- Sr4Cu4SOSe2F4 (I4mm, tetragonal): r2SCAN+D4 (remark: doubtful: it includes the strain energy of another functional's geometry) Sr2Cu2SSeF2–Sr2Cu2OSeF2 mixing energy (P4mm endmembers as reference) 3.126 meV/atom